{"formula": "In2KCsO2", "sg": "Cm, #8", "xc": "PBEsol", "electron effective mass [m_e]": 0.44}
{"formula": "Al2NiHf6", "sg": "P-62m, #189", "xc": "HSE06", "volume [Å³/atom]": 19.7}
{"formula": "InSeS", "sg": "P21/c, #14", "xc": "PBEsol", "electron effective mass [m_e]": 0.42}
{"formula": "Na8Se3S", "sg": "Pm-3m", "xc": "mBJ", "electron effective mass [m_e]": 0.39}